First-principles data

* hexagonal TaNbCo₃Ga (No. 187), -0.8% uniaxial strain along [0001]: PBE mean strain normal to the load axis 0.242 %